{"compound": "Cd2Mg2S3Te", "space_group": "Pm", "method": "DFT (PBEsol)", "formation enthalpy [eV per atom]": -0.88}